Calculated properties

At the r2SCAN level, Sn_Si–N_i in silicon (Si) (charge +1, Cs symmetry, local vibrational mode: the 2nd highest of 3) (remark: the structure may be metastable in r2SCAN) shows a share of the mode's kinetic energy (on the defect's N) of 0.72, a share of the mode's kinetic energy (on a Si 1.71 Å from the defect's N) of 0.15, a share of the mode's kinetic energy (on a Si 1.75 Å from the defect's N) of 0.10, a share of the mode's kinetic energy (on a Si 1.76 Å from the defect's N) of 0.02 and an angle of the motion from a ⟨111⟩ direction (for the defect's N) of 19 degrees.